Relaxed structures from a DFT study of Ru (Fm-3m); under a constant hydrostatic pressure of 8 GPa, in tension along [100]

They can include metastable forms, forms that only their symmetry keeps from distorting, and reference structures, such as a clean host or a free molecule. Many lattices were held, and may come from another functional.

The crystal (Ru), relaxed in r2SCAN with its tensile strain held at 1% and its other strains free, under a hydrostatic pressure of 8 GPa:
{"group": "I4/mmm", "cell": {"a": 2.647, "c": 3.794}, "sites": [["Ru", "2a", 0, 0, 0]]}

The crystal (Ru), relaxed in r2SCAN with its tensile strain held at 2.5% and its other strains free, under a hydrostatic pressure of 8 GPa:
{"group": "I4/mmm", "cell": {"a": 2.634, "c": 3.85}, "sites": [["Ru", "2a", 0, 0, 0]]}

The crystal (Ru), relaxed in r2SCAN with its tensile strain held at 5% and its other strains free, under a hydrostatic pressure of 8 GPa:
{"group": "I4/mmm", "cell": {"a": 2.616, "c": 3.944}, "sites": [["Ru", "2a", 0, 0, 0]]}

The crystal (Ru), relaxed in r2SCAN with its tensile strain held at 7.5% and its other strains free, under a hydrostatic pressure of 8 GPa:
{"group": "I4/mmm", "cell": {"a": 2.6, "c": 4.038}, "sites": [["Ru", "2a", 0, 0, 0]]}

The crystal (Ru), relaxed in r2SCAN with its tensile strain held at 10% and its other strains free, under a hydrostatic pressure of 8 GPa:
{"group": "I4/mmm", "cell": {"a": 2.585, "c": 4.132}, "sites": [["Ru", "2a", 0, 0, 0]]}

The crystal (Ru), relaxed in r2SCAN with its tensile strain held at 12.5% and its other strains free, under a hydrostatic pressure of 8 GPa:
{"group": "I4/mmm", "cell": {"a": 2.571, "c": 4.226}, "sites": [["Ru", "2a", 0, 0, 0]]}

The crystal (Ru), relaxed in r2SCAN with its tensile strain held at 15% and its other strains free, under a hydrostatic pressure of 8 GPa:
{"group": "I4/mmm", "cell": {"a": 2.559, "c": 4.319}, "sites": [["Ru", "2a", 0, 0, 0]]}

The crystal (Ru), relaxed in r2SCAN with its tensile strain held at 17.5% and its other strains free, under a hydrostatic pressure of 8 GPa:
{"group": "I4/mmm", "cell": {"a": 2.546, "c": 4.413}, "sites": [["Ru", "2a", 0, 0, 0]]}

The crystal (Ru), relaxed in r2SCAN with its tensile strain held at 20% and its other strains free, under a hydrostatic pressure of 8 GPa:
{"group": "I4/mmm", "cell": {"a": 2.534, "c": 4.507}, "sites": [["Ru", "2a", 0, 0, 0]]}

The crystal (Ru), relaxed in r2SCAN with its tensile strain held at 27.5% and its other strains free, under a hydrostatic pressure of 8 GPa:
{"group": "I4/mmm", "cell": {"a": 2.496, "c": 4.789}, "sites": [["Ru", "2a", 0, 0, 0]]}

The crystal (Ru), relaxed in r2SCAN with its tensile strain held at 30% and its other strains free, under a hydrostatic pressure of 8 GPa:
{"group": "I4/mmm", "cell": {"a": 2.484, "c": 4.883}, "sites": [["Ru", "2a", 0, 0, 0]]}

The crystal (Ru), relaxed in r2SCAN with its tensile strain held at 32.5% and its other strains free, under a hydrostatic pressure of 8 GPa:
{"group": "I4/mmm", "cell": {"a": 2.473, "c": 4.977}, "sites": [["Ru", "2a", 0, 0, 0]]}

The crystal (Ru), relaxed in r2SCAN with its tensile strain held at 22.5% and its other strains free, under a hydrostatic pressure of 8 GPa:
{"group": "I4/mmm", "cell": {"a": 2.521, "c": 4.601}, "sites": [["Ru", "2a", 0, 0, 0]]}

The crystal (Ru), relaxed in r2SCAN with its tensile strain held at 25% and its other strains free, under a hydrostatic pressure of 8 GPa:
{"group": "I4/mmm", "cell": {"a": 2.508, "c": 4.695}, "sites": [["Ru", "2a", 0, 0, 0]]}

The crystal (Ru), relaxed in PBEsol with its tensile strain held at 1% and its other strains free, under a hydrostatic pressure of 8 GPa:
{"group": "I4/mmm", "cell": {"a": 2.637, "c": 3.779}, "sites": [["Ru", "2a", 0, 0, 0]]}

The crystal (Ru), relaxed in PBEsol with its tensile strain held at 2.5% and its other strains free, under a hydrostatic pressure of 8 GPa:
{"group": "I4/mmm", "cell": {"a": 2.624, "c": 3.835}, "sites": [["Ru", "2a", 0, 0, 0]]}

The crystal (Ru), relaxed in PBEsol with its tensile strain held at 5% and its other strains free, under a hydrostatic pressure of 8 GPa:
{"group": "I4/mmm", "cell": {"a": 2.606, "c": 3.928}, "sites": [["Ru", "2a", 0, 0, 0]]}

The crystal (Ru), relaxed in PBEsol with its tensile strain held at 7.5% and its other strains free, under a hydrostatic pressure of 8 GPa:
{"group": "I4/mmm", "cell": {"a": 2.59, "c": 4.022}, "sites": [["Ru", "2a", 0, 0, 0]]}

The crystal (Ru), relaxed in PBEsol with its tensile strain held at 10% and its other strains free, under a hydrostatic pressure of 8 GPa:
{"group": "I4/mmm", "cell": {"a": 2.575, "c": 4.115}, "sites": [["Ru", "2a", 0, 0, 0]]}

The crystal (Ru), relaxed in PBEsol with its tensile strain held at 12.5% and its other strains free, under a hydrostatic pressure of 8 GPa:
{"group": "I4/mmm", "cell": {"a": 2.562, "c": 4.209}, "sites": [["Ru", "2a", 0, 0, 0]]}

The crystal (Ru), relaxed in PBEsol with its tensile strain held at 15% and its other strains free, under a hydrostatic pressure of 8 GPa:
{"group": "I4/mmm", "cell": {"a": 2.55, "c": 4.302}, "sites": [["Ru", "2a", 0, 0, 0]]}

The crystal (Ru), relaxed in PBEsol with its tensile strain held at 17.5% and its other strains free, under a hydrostatic pressure of 8 GPa:
{"group": "I4/mmm", "cell": {"a": 2.537, "c": 4.396}, "sites": [["Ru", "2a", 0, 0, 0]]}

The crystal (Ru), relaxed in PBEsol with its tensile strain held at 20% and its other strains free, under a hydrostatic pressure of 8 GPa:
{"group": "I4/mmm", "cell": {"a": 2.525, "c": 4.489}, "sites": [["Ru", "2a", 0, 0, 0]]}

The crystal (Ru), relaxed in PBEsol with its tensile strain held at 22.5% and its other strains free, under a hydrostatic pressure of 8 GPa:
{"group": "I4/mmm", "cell": {"a": 2.512, "c": 4.583}, "sites": [["Ru", "2a", 0, 0, 0]]}

The crystal (Ru), relaxed in PBEsol with its tensile strain held at 25% and its other strains free, under a hydrostatic pressure of 8 GPa:
{"group": "I4/mmm", "cell": {"a": 2.499, "c": 4.676}, "sites": [["Ru", "2a", 0, 0, 0]]}

The crystal (Ru), relaxed in PBEsol with its tensile strain held at 30% and its other strains free, under a hydrostatic pressure of 8 GPa:
{"group": "I4/mmm", "cell": {"a": 2.477, "c": 4.864}, "sites": [["Ru", "2a", 0, 0, 0]]}

The crystal (Ru), relaxed in PBEsol with its tensile strain held at 32.5% and its other strains free, under a hydrostatic pressure of 8 GPa:
{"group": "I4/mmm", "cell": {"a": 2.466, "c": 4.957}, "sites": [["Ru", "2a", 0, 0, 0]]}

The crystal (Ru), relaxed in PBEsol with its tensile strain held at 27.5% and its other strains free, under a hydrostatic pressure of 8 GPa:
{"group": "I4/mmm", "cell": {"a": 2.488, "c": 4.77}, "sites": [["Ru", "2a", 0, 0, 0]]}

The crystal (Ru), relaxed in RPBE with its tensile strain held at 1% and its other strains free, under a hydrostatic pressure of 8 GPa:
{"group": "I4/mmm", "cell": {"a": 2.675, "c": 3.834}, "sites": [["Ru", "2a", 0, 0, 0]]}

The crystal (Ru), relaxed in RPBE with its tensile strain held at 2.5% and its other strains free, under a hydrostatic pressure of 8 GPa:
{"group": "I4/mmm", "cell": {"a": 2.663, "c": 3.891}, "sites": [["Ru", "2a", 0, 0, 0]]}

The crystal (Ru), relaxed in RPBE with its tensile strain held at 5% and its other strains free, under a hydrostatic pressure of 8 GPa:
{"group": "I4/mmm", "cell": {"a": 2.645, "c": 3.986}, "sites": [["Ru", "2a", 0, 0, 0]]}

The crystal (Ru), relaxed in RPBE with its tensile strain held at 7.5% and its other strains free, under a hydrostatic pressure of 8 GPa:
{"group": "I4/mmm", "cell": {"a": 2.629, "c": 4.081}, "sites": [["Ru", "2a", 0, 0, 0]]}

The crystal (Ru), relaxed in RPBE with its tensile strain held at 10% and its other strains free, under a hydrostatic pressure of 8 GPa:
{"group": "I4/mmm", "cell": {"a": 2.614, "c": 4.176}, "sites": [["Ru", "2a", 0, 0, 0]]}

The crystal (Ru), relaxed in RPBE with its tensile strain held at 12.5% and its other strains free, under a hydrostatic pressure of 8 GPa:
{"group": "I4/mmm", "cell": {"a": 2.601, "c": 4.27}, "sites": [["Ru", "2a", 0, 0, 0]]}

The crystal (Ru), relaxed in RPBE with its tensile strain held at 15% and its other strains free, under a hydrostatic pressure of 8 GPa:
{"group": "I4/mmm", "cell": {"a": 2.589, "c": 4.365}, "sites": [["Ru", "2a", 0, 0, 0]]}

The crystal (Ru), relaxed in RPBE with its tensile strain held at 17.5% and its other strains free, under a hydrostatic pressure of 8 GPa:
{"group": "I4/mmm", "cell": {"a": 2.577, "c": 4.46}, "sites": [["Ru", "2a", 0, 0, 0]]}

The crystal (Ru), relaxed in RPBE with its tensile strain held at 20% and its other strains free, under a hydrostatic pressure of 8 GPa:
{"group": "I4/mmm", "cell": {"a": 2.564, "c": 4.555}, "sites": [["Ru", "2a", 0, 0, 0]]}

The crystal (Ru), relaxed in RPBE with its tensile strain held at 25% and its other strains free, under a hydrostatic pressure of 8 GPa:
{"group": "I4/mmm", "cell": {"a": 2.539, "c": 4.745}, "sites": [["Ru", "2a", 0, 0, 0]]}

The crystal (Ru), relaxed in RPBE with its tensile strain held at 27.5% and its other strains free, under a hydrostatic pressure of 8 GPa:
{"group": "I4/mmm", "cell": {"a": 2.527, "c": 4.84}, "sites": [["Ru", "2a", 0, 0, 0]]}

The crystal (Ru), relaxed in RPBE with its tensile strain held at 30% and its other strains free, under a hydrostatic pressure of 8 GPa:
{"group": "I4/mmm", "cell": {"a": 2.516, "c": 4.935}, "sites": [["Ru", "2a", 0, 0, 0]]}

The crystal (Ru), relaxed in RPBE with its tensile strain held at 32.5% and its other strains free, under a hydrostatic pressure of 8 GPa:
{"group": "I4/mmm", "cell": {"a": 2.505, "c": 5.03}, "sites": [["Ru", "2a", 0, 0, 0]]}

The crystal (Ru), relaxed in RPBE with its tensile strain held at 22.5% and its other strains free, under a hydrostatic pressure of 8 GPa:
{"group": "I4/mmm", "cell": {"a": 2.551, "c": 4.65}, "sites": [["Ru", "2a", 0, 0, 0]]}
